* slab model of the tetragonal ZrO2 (110) surface (P42/nmc, free-standing, 6 cation layers), indexed on a 3.6 × 3.6 × 5.2 Å cell, 1×2 cell, bare, held to its symmetry: one-shot HSE06 on r2SCAN+rVV10 orbitals and geometries (remark: not checked against measurements; keeps its phase only while its symmetry is held) surface energy (mean of both faces) 1.7 J/m2, energy relative to the bulk monoclinic (P21/c) phase 552.5 meV per cation
* a free-standing (100) film of 8 cation layers cut from rock salt (Fm-3m) MgO, 2×2 cell, with 2 HCl taken up on each face per 35 Å² cell: r2SCAN on r2SCAN+rVV10 geometries (remark: not checked against measurements) surface energy (mean of both faces, relative to the crystal and free HCl at 0 K) 0.4 J/m2, energy relative to the bulk rock salt (Fm-3m) phase and free HCl at 0 K 50.2 meV per cation, energy change from the bare film (per HCl taken up, negative if favorable) -0.799 eV
* antipolar o-HfO2 (100) film (Pbca, freestanding, 6 cation layers thick), indexed on a 10.0 × 5.2 × 5.0 Å cell, with 1 H2O taken up on each face per 26 Å² cell: PBEsol on r2SCAN+rVV10 geometries (remark: the same calculation in r2SCAN+rVV10 missed its lab check) surface energy (mean of both faces, relative to the crystal and free H2O at 0 K) 0.8 J/m2, energy change from the bare film (per H2O taken up, negative if favorable) -1.914 eV
* free-standing Al2O3(100) (θ parent phase, C2/m, thickness of 6 cation layers), indexed on a 11.8 × 2.9 × 5.6 Å cell, 2×1 cell, with 1 × (O replaced by 2 F) on each face per 33 Å² cell: r2SCAN on r2SCAN+rVV10 geometries (remark: not checked against measurements) surface energy (mean of both faces, relative to the crystal and free HF and H2O at 0 K) 0.4 J/m2, energy relative to the bulk α (corundum, R-3c) phase and free HF and H2O at 0 K 127.4 meV per cation, energy of the crystal that it was cut from relative to the bulk α (corundum, R-3c) phase 54.6 meV per cation, energy change from the bare film (per O replaced by 2 F, taking up HF and giving off H2O, negative if favorable) -0.746 eV, magnitude of the difference between its faces' vacuum levels 0.00 eV
* (101) Ni2Si surface (space group Pnma, no. 62), outer planes as cut: Ni/Ni/Si/Ni at depths of 0.0/0.1/0.3/0.6 Å, axes: 5.0 × 3.7 × 7.0 Å: r2SCAN+rVV10//rev-vdW-DF2 (remark: not checked against measurements) surface energy (at mid-range chemical potentials) 3.1 J/m2
* free-standing (-101) slab of monoclinic (P21/c) Hf0.5Zr0.5O2 with 8 cation layers, Hf and Zr in alternate planes, with 1 × (3 O replaced by 2 N) on each face per 35 Å² cell: LDA on r2SCAN+rVV10 geometries (remark: not checked against measurements) surface energy (mean of both faces, relative to the crystal and free NH3 and H2O at 0 K) 3.7 J/m2, energy relative to the bulk monoclinic (P21/c) phase and free NH3 and H2O at 0 K 1002.5 meV per cation, energy change from the bare film (per 3 O replaced by 2 N, taking up NH3 and giving off H2O, negative if favorable) 4.569 eV, magnitude of the difference between its faces' vacuum levels 0.01 eV
* freestanding rutile-type TiO2 (P42/mnm) nanosheet with (001) faces and a thickness of 12 cation layers, bare: r2SCAN on r2SCAN+rVV10 geometries (remark: not checked against measurements) surface energy (mean of both faces) 1.5 J/m2, magnitude of the difference between its faces' vacuum levels 0.01 eV
* (011) PtSi surface (space group Pnma, no. 62), outer planes as cut: Si2/Si2/Pt2/Pt2 at depths of 0.0/1.0/1.9/2.2 Å, axes: 5.7 × 3.6 × 6.0 Å: r2SCAN+rVV10//rev-vdW-DF2 (remark: not checked against measurements; the surface reconstructs far from this termination) surface energy (at mid-range chemical potentials) 2.0 J/m2
* (102) Rh2Si surface (space group Pnma, no. 62), outer planes as cut: Rh/Rh/Rh/Rh at depths of 0.0/0.4/0.6/0.7 Å, axes: 5.5 × 3.9 × 7.4 Å: optB88-vdW//rev-vdW-DF2 (remark: not checked against measurements) surface energy (at mid-range chemical potentials) 2.7 J/m2